Calculated properties

With DFT-r2SCAN, we obtain for NpFe in Fd-3m a net magnetization of 0.39 T and a spin polarisation P(EF) of 75 %. With r2SCAN+U, we obtain for Fe2ZrF8 in No. 12 a Vzz(Fe) of 16.4 ×10²¹ V/m², an EFG asymmetry parameter η at the Fe site of 0.19, a Vzz(Zr) of 7.76 ×10²¹ V/m², an EFG asymmetry parameter η at the Zr site of 0.22, an absolute value of eQV_zz/h at the zirconium nucleus of 33.0 MHz and a highest ν_NQR(Zr) of 9.81 MHz. With DFT-r2SCAN, we obtain for Y2MgFe2 in No. 127 a spectral reflectance R(λ) at 450 nm of 54 %, a spectral reflectance R(λ) at 550 nm of 53 %, a spectral reflectance R(λ) at 633 nm of 57 % and a spectral reflectance R(λ) at 650 nm of 58 %. With r2SCAN+U, we obtain for Ca2MnGeO6 in No. 14 a net magnetization of 0.34 T. Calculations on LaMg2In2 in No. 129 with DFT-r2SCAN yield a 5d orbital population per La atom (occupied states) of 2.2, a barycentre of the filled part of the La 5d band referenced to the Fermi energy of -1.46 eV, a 4f orbital population per La atom (occupied states) of 0.1, a barycentre of the filled part of the La 4f band referenced to the Fermi energy of -0.99 eV, a 5s orbital population per In atom (occupied states) of 1.4 and a barycentre of the filled part of the In 5s band referenced to the Fermi energy of -5.56 eV. With r2SCAN+rVV10, we obtain for Ce2USe4 in No. 122 a formation energy per atom of -2.0 eV per atom. Calculations on C13H8AgF3N2O3S2 in No. 2 with r2SCAN+rVV10 yield a mean atomic volume of 11 Å^3/atom. With r2SCAN+rVV10, we obtain for 1T-MoS2 a volume-normalized absorption cross section of a small nanosphere in water (400–700 nm) of 18 μm²/μm³ and a volume-normalized absorption cross section of a small nanosphere in water (700–1350 nm) of 6.8 μm²/μm³. Calculations on TaMoSb in No. 129 with r2SCAN+rVV10 yield an Im ε_inter at ħω = 0.5 eV of 45, an Im ε_inter at ħω = 0.75 eV of 41, an Im ε_inter at ħω = 1 eV of 42, an Im ε_inter at ħω = 1.25 eV of 30, an Im ε_inter at ħω = 1.5 eV of 28 and an Im ε_inter at ħω = 2 eV of 31. Calculations on BaCa4Cu2N4 in P4/ncc with DFT-r2SCAN yield an incompressibility of 70 GPa. Calculations on Rh7Ir3 in C2/m with DFT-r2SCAN yield a ⟨V_Bader⟩(Rh) of 13.3 Å^3 and a ⟨V_Bader⟩(Ir) of 15.1 Å^3. Calculations on Ba5(O2)(PO4)3 in No. 176 with DFT-r2SCAN yield an average Ba Bader charge of 1.67 e, an average P Bader charge of 3.85 e and an average O Bader charge of -1.42 e.